Calculated properties

Q: What does rVV10 give for Hf3S2Se2Te2 in C2/m?
A: The energy of formation is -1.22 eV per atom.

Q: What does TM give for K2RbH2F in I4/mmm?
A: The energy of formation is -1.07 eV per atom.